With r²SCAN+rVV10, we obtain for wurtzite-type AlN with zinc substituted on 8.33% and hafnium on 8.33% of the cation sites ((0001) film, in-plane biaxial strain +3%, a single quasi-random Al₄₀Zn₄Hf₄N₄₈ configuration) a mean net Bader charge of Al of 2.49 e, a mean net Bader charge of Zn of 1.09 e, a mean net Bader charge of Hf of 2.35 e and a mean net Bader charge of N of -2.37 e. Calculations on O at an interstitial site in amorphous In-Ga-Zn oxide (In:Ga:Zn = 5:1:6 at. ratio) (at a site where it rests at charge 0 as a peroxide ion, with O bonded to Zn at 2.05 Å, Zn at 2.16 Å, In at 2.22 Å, and O bonded to Zn at 1.94 Å, Zn at 2.24 Å, In at 2.32 Å, Zn at 2.46 Å) with HSE06 (remark: a learned potential made the glass; not checked against measurements, and a related check on crystals missed; one site in one model) yield an E(-2/0) - E_VBM of 1.42 eV. Calculations on the oxidation of the Ge–H bond in the SiGe cluster model Ge(SiH₃)₂(OH)–H by HO₂⁻ in water (3 more waters included explicitly, 1 mol dm⁻³ etchant, oxidation proceeds stepwise) with LC-ωPBE-D3(BJ)/SMD//B3LYP-D4 (remark: this method missed its lab check; ωB97M-V's barriers for Ge and SiGe are far above those from measured etch rates) yield a ΔG‡ at 25 °C (maximum rise in G from the reactants or any prior minimum) of 142.4 kJ mol⁻¹ and a log₁₀(k_TST/s⁻¹) per bond (25 °C, [etchant] = 1 M) of -12.2. Calculations on Li₂RhAl (#216) with r2SCAN (remark: not checked against measurements) yield a squared free-carrier (Drude) plasma energy of 45.1 eV². With HSE06 on r²SCAN geometries, we obtain for an In atom (with a share of the trapped electrons; neighbours O at 2.15, 2.15 and 2.22 Å; nearest metal Zn at 2.67 Å; 3.53 Å from the defect) at interstitial H (charge -1; as a hydroxyl; nearest metals Zn at 2.4 Å, In at 2.5 Å, Zn at 2.5 Å, Zn at 2.9 Å and Ga at 3.1 Å) in low-density non-crystalline InGaZnO₄ (mass density 4.75 g/cm³) (remark: such values missed their lab check, which had only other elements; a learned potential made the glass; metals trap two of the electrons, and in HSE06 such forms are almost never as stable as charge +1) a ¹¹⁵In C_Q of -314 MHz and an asymmetry parameter η of the electric field gradient tensor of 0.54. Calculations on Mg on Ga's site in wurtzite GaN (P63mc) (charge -1) with r2SCAN (remark: such values missed their lab check) yield an initial-state N 1s core-level binding-energy shift relative to the perfect crystal, averaged over 4 atoms 2.0 Å from the defect center of -1.14 eV. Calculations on interstitial Ru diffusion in tungsten (#223) with r2SCAN (remark: not checked against measurements; activation energies built on it missed their lab check) yield an activation energy for migration in three dimensions of 0.65 eV. Calculations on the reaction RuOF4(g) + 1/3 (CH3)3CNH2(g) → Ru(s) + 2/3 CF2O(g) + 1/3 HCN(g) + 1/3 CO(g) + 1/3 H2(g) + 8/3 HF(g) with r²SCAN+rVV10//rev-vdW-DF2 (remark: this method missed its lab check, putting depositions too far uphill) yield a ΔE_elec of reaction of -1.63 eV, a free energy of reaction, ΔGr, at 200 °C and a partial pressure of 1 bar for each gas of -3.83 eV, a free energy of reaction, ΔGr, at 300 °C and a partial pressure of 1 bar for each gas of -4.25 eV and a free energy of reaction, ΔGr, at 400 °C and a partial pressure of 1 bar for each gas of -4.66 eV. With r²SCAN+rVV10, we obtain for a P4mm BaTiO₃(001) ferroelectric capacitor with SrO-terminated SrRuO₃(001) top and bottom electrodes in short circuit (17 cation planes thick, ending in TiO2, cubic perovskite SrRuO3 strained to fit the film, abrupt single-domain model, with Hf in place of all the outermost cations at its top interface, polarized toward the top interface, planes counted from the interface that the polarization points away from) (remark: not checked against measurements) a layer-resolved out-of-plane cation–anion polar shift (cation layer 13) of 0.09 angstrom, a layer-resolved out-of-plane cation–anion polar shift (cation layer 14) of 0.07 angstrom, a layer-resolved out-of-plane cation–anion polar shift (cation layer 15) of 0.09 angstrom, a layer-resolved out-of-plane cation–anion polar shift (cation layer 16) of 0.09 angstrom and a layer-resolved out-of-plane cation–anion polar shift (cation layer 17) of 0.13 angstrom. With r²SCAN+rVV10, we obtain for pseudomorphic Ru on fcc Co(111) (3 monolayers) a workfunction of 5.37 eV, a shortest adlayer–Co(substrate) interatomic distance, first adlayer of 2.60 angstrom, a mean Bader charge per first-layer atom of -0.07 e, a layer-resolved Hirshfeld spin moment per atom of the top layer, absolute value of 0.06 μB and a top-layer d-band center, εd − EF of -1.91 eV. Calculations on a single gas-phase pair of neutral O and Lu atoms (most stable electronic state found, plus sign indicates excess positive charge on the Lu side) with scalar-relativistic r²SCAN yield a permanent dipole moment (PDM) at R = 0.5 Å of -0.84 D, a permanent dipole moment (PDM) at R = 0.6 Å of -0.37 D, a permanent dipole moment (PDM) at R = 0.7 Å of 0.56 D, a permanent dipole moment (PDM) at R = 0.8 Å of 0.93 D, a permanent dipole moment (PDM) at R = 0.9 Å of -3.82 D and a permanent dipole moment (PDM) at R = 1 Å of -2.88 D. Calculations on an O atom (bonded to 1 In and 2 Ga at 1.81 to 2.08 Å) in non-crystalline In–Ga–Zn oxide with [In]:[Ga]:[Zn] = 2:1:2 (defect-free quenched configuration #3) with r2SCAN (remark: such values missed their lab check; a learned potential made the glass) yield an electric quadrupole coupling constant C_Q of the O-17 nucleus of 5.23 MHz and an asymmetry parameter η of the electric field gradient tensor of 0.59. With r2SCAN, we obtain for an In atom (bonded to 5 O; to 6 O without the defect; 3.70 Å from the defect) at interstitial H (charge +1; as a hydroxyl; nearest metals Ga at 2.4 Å, In at 2.5 Å, Ga at 2.7 Å, Ga at 2.8 Å and In at 3.2 Å) in non-crystalline In–Ga–Zn oxide with [In]:[Ga]:[Zn] = 2:2:1 (remark: such values missed their lab check, which had only other elements; a learned potential made the glass) a ¹¹⁵In C_Q of -216 MHz and an asymmetry parameter η of the electric field gradient tensor of 0.36. With r²SCAN+rVV10, we obtain for the reaction O-SiMe2(NMe2)* + iPrOH → O-SiMe2(OiPr)* + HNMe2 (co-reactant's ligand exchange; following O-H* + SiMe2(NMe2)2 → O-SiMe2(NMe2)* + HNMe2; the grafted Si is bonded to one O of the surface) on α-cristobalite SiO₂(101) with 4.9 single Si-OH groups per nm² (cell cross-section 1.63 nm² parallel to the surface) (remark: not checked against measurements) a binding energy before reaction (negative if bound) of -0.93 eV, a reaction energy ΔE, separated reactants → separated products of -0.42 eV, a best-site reaction energy including product desorption, from separated reactants to separated products (best of the sites found) of -0.48 eV, a reaction energy excluding product desorption (separated reactants to adsorbed products) of -0.81 eV and a desorption energy of the gas-phase product of 0.38 eV. With PBE0-D3(BJ) on r²SCAN+rVV10 geometries, we obtain for the reaction Al-N + H2O → Al-OH + H-N of one molecule with one Al-N bond in amorphous Al3O3N (at one 1.82 Å bond picked as typical, with the attacked Al bonded to 2 O and 2 N, and the leaving N to 4 Al at angles of 106°, 115° and 127° to the bond) (remark: a learned potential made the glass) a computed Γ-point band gap of the cell before the molecule is introduced of 5.61 eV and a computed Eg (supercell, Γ, pre-reaction complex) of 5.09 eV. Calculations on o-HfO₂ (Pca2₁, polar) with 1.56% of O sites vacant and uncompensated (pseudomorphic to the polar phase's (111) plane biaxially strained by 0%, adopting its own minimum-energy orientation, Hf₃₂O₆₃ cell) with r2SCAN (remark: not checked against measurements) yield a computed band gap (counting any defect levels) of 2.1 eV. Calculations on YCo2B2 (I4/mmm) with r2SCAN (remark: not checked against measurements) yield a (ħω_p,a)² of 15.3 eV² and a (ħω_p,c)² of 25.9 eV². With B2GP-PLYP-D3(BJ)//ωB97X-D3(BJ), we obtain for gaseous ReMe (name: methylrhenium) a vertical IP of 7.15 eV. With DD-PBE0 on r²SCAN geometries, we obtain for one excess Mo atom in amorphous carbon hydrogenated to 36 at.% H (q = +2, midgap Fermi level, mean over the most stable site in each supercell) (remark: not checked against measurements; the glass is a bond-switching model; charge or spin leaves the guest in some cells) a solution energy with a gas-phase Mo atom as reference of 0.48 eV. With G₀W₀@r²SCAN + r²SCAN relaxation energies, we obtain for a N substitutional on O in PZT 50/50 (#160) (site 9b, coordination shell 1 Zr + 1 Ti + 1 Pb, d_avg = 2.19 Å) (remark: an unsure finite-size correction; the host's gap is unsure; not converged with the cell's size; not checked against measurements) an E(+4/+5) - E_VBM of 1.10 eV. Calculations on CaSi (Cmcm) (0.2 at.% excess Ca) with PBEsol + dilute-defect thermodynamics (remark: the same calculation in r2SCAN missed its lab check on diffusion in compounds) yield an effective diffusion activation energy, Ca vacancy mechanism, c direction, 300 °C, including vacancy formation and migration of 4.04 eV, an effective diffusion activation energy, Si vacancy mechanism, c direction, 300 °C, including vacancy formation and migration of 0.81 eV, an apparent c-axis diffusion activation energy at 300 °C, Ca antisite–vacancy complex mechanism, formation plus migration of 1.68 eV, a Q_eff for c-axis diffusion via divacancies at 300 °C, E_f + Em of 3.62 eV and an apparent activation energy for diffusion parallel to c by the Ca interstitial mechanism at 300 °C, formation and migration energies combined of 3.35 eV. With LDA on r²SCAN+rVV10 geometries, we obtain for (111)-oriented polar orthorhombic Hf₀.₅Zr₀.₅O₂ (space group Pca2_1) between short-circuited (0001)-oriented ruthenium electrodes (6 cation planes thick, ordered alloy, hcp Ru strained to fit the film, abrupt single-domain model, polarization counted from cubic fluorite, with 1/2 O removed and 1/2 F added for each outermost cation at its top interface, polarized toward the top interface) (remark: not checked against measurements) an Ez in the film (+z along the out-of-plane polarization) of 0.6 MV/cm. Calculations on a Si atom (in Cl5Si2; bonded to 2 Cl and Si, and to N of the surface) of the adsorbed product of the step N-H* + Si2Cl6 → N-Si(SiCl3)Cl2* + HCl (SiCl3 = trichlorosilyl) on β-Si3N4(0001) with 6.0 NH2 and 6.0 NH per nm² (coverage 0.67 per nm²) with r²SCAN ΔSCF on r²SCAN+rVV10 geometries (remark: not checked against measurements; the product may have lower forms) yield a ΔEB(Si 2p3/2) relative to Si coordinated by 3 Cl and one Si in Si₂Cl₆ gas of -2.58 eV, an initial-state contribution to the Si 2p3/2 core-level shift relative to Si bonded to 3 Cl and Si in gas-phase Si₂Cl₆ of -1.61 eV and a relaxation contribution to the Si 2p3/2 chemical shift, referenced to silicon bonded to 3 Cl and one Si in the free Si₂Cl₆ molecule of -0.97 eV. With rev-vdW-DF2, we obtain for monolayer HfS₂ on monolayer ZrS₂ (parallel, AbC BcA stacking) (atomic planes listed from the bottom, A/B/C for anions, layers strained to share one in-plane unit cell) (remark: not checked against measurements) an E_VBM − E_vac (top side) of -6.517 eV and a CBM vs. vacuum (top surface) of -5.555 eV. With r²SCAN+rVV10//rev-vdW-DF2, we obtain for H* on Mo(110) with 10.7 pre-adsorbed F* per nm² (1.12 nm² of surface per periodic cell) (remark: the same calculation in rev-vdW-DF2 missed its lab check on clean surfaces; the layer has a lower arrangement that the search missed) a ΔEf (vs. H₂(g)) of -0.61 eV and an E_ads − E_ads(clean surface), positive if weaker of 0.20 eV. With one-shot HSE06 on r²SCAN+rVV10 orbitals and geometries, we obtain for a free-standing HfO₂ slab (parent phase: tetragonal P42/nmc, orientation: (101), cation layers: 6) (indexing cell 3.6 × 3.6 × 5.2 Å, adsorbates: none, defects per 45 Å² cell: 2 Y_Hf and 1 V_O, dopant location: middle layers) (remark: not checked against measurements; the doped film is only metastable) a dopant solution energy (bixbyite Y₂O₃ consumed, monoclinic HfO₂ formed) of -0.229 eV per Y. Calculations on the exchange reaction MoO₂F₂(g) + SiH₂Cl₂(g) → MoH(O)₂F(g) + SiHCl₂F(g) with ωB97X-D3(BJ) yield a ΔS‡(298 K, 1 bar) relative to separated reactants on the singlet surface of -174.0 J/(mol K) and a ZPE contribution to ΔH‡ relative to the separated reactants on the singlet surface of 4.9 kJ mol⁻¹. With PBEsol + Boltzmann transport with a constant relaxation time, we obtain for monoclinic cobalt monogermanide (#12) (r2SCAN-relaxed structure, b < c < a) (remark: the same calculation in r2SCAN missed its lab check on Hall coefficients for a constant mean free path; so anisotropic that a polycrystal's value can lie far from the mean) a directional mean of the ordinary Hall coefficient for ωcτ ≪ 1 at 295 K (RH < 0 for electrons) of 0.530 ×10⁻¹⁰ m³/C. Calculations on a Ti substitutional on Zr in m-zirconia with r²SCAN with HSE06 band edges (remark: such peaks were too low in GaN; this method missed its lab check on levels) yield a PL peak position for radiative hole capture by the -1 charge state of 3.17 eV. Calculations on the gas-phase reaction InBr3(py) → InBr3 + pyridine (py: pyridine) with a collision-limit estimate on PBE0-D3(BJ) (remark: not checked against measurements) yield a log10 of an upper bound on the high-pressure rate constant in s⁻¹ at 200 °C of 4.2, a log10 of an upper bound on the high-pressure rate constant in s⁻¹ at 300 °C of 6.6 and a log10 of an upper bound on the high-pressure rate constant in s⁻¹ at 400 °C of 8.3. With ωB97M-V//ωB97X-D3(BJ), we obtain for the pre-reaction complex of the gas-phase ligand exchange WCl₅ + Zn(C₂H₅)₂ → W(C₂H₅)Cl₄ + Zn(C₂H₅)Cl (S = 1/2) (remark: not checked against measurements; strong spin-orbit coupling is left out) a ΔH_298 with respect to the isolated reactants of -23.6 kJ mol⁻¹. With binary-encounter-Bethe (BEB) theory on Hartree-Fock orbitals with an ωB97M-V threshold, we obtain for gaseous InMe2(NSi2H6) (name: (disilylamido)dimethylindium) (remark: not checked against measurements) a peak value of the total electron ionisation cross-section Q_ion of 19.9 Å² and an electron energy at which the ionization cross section peaks of 70 eV.